DFT results

r2SCAN predicts that a tin dopant on an arsenic site in CaPd2PAs [No. 107] (substituted fraction x = 1/9) has a lattice parameter a of 4.234 Å, a unit-cell parameter c of 10.03 Å, an average distance from the dopant site to its 5 nearest neighbors of 2.617 Å and a relative change in volume per atom of 1.163 %.
r2SCAN gives Sb substituting for As in wurtzite GaAs [P63mc] (1 in 24) a lattice parameter a of 4.006 Å, a unit-cell parameter c of 6.609 Å, an average distance from the dopant site to its 4 nearest neighbors of 2.593 Å and a relative change in volume per atom of 1.034 %.
r2SCAN+rVV10 gives SnCl2 [No. 12] a lattice parameter a of 12.28 Å, a lattice parameter b of 4.168 Å, a unit-cell parameter c of 9.515 Å, a mass density of 3.880 g/cm^3, a mean distance to the closest neighbouring atom of 2.734 Å and a lattice angle β of the conventional cell of 91.66 °. Experiment gives SnCl2 (Pnma) a density of 3.95 g/cm³ (given as specific gravity).
r2SCAN gives PtAuAg2 [R-3m] a lattice parameter a of 2.838 Å, a unit-cell parameter c of 28.69 Å, a mass density of 15.13 g/cm^3, a mean distance to the closest neighbouring atom of 2.838 Å and an average distance from Ag to its 12 nearest neighbors of 2.868 Å.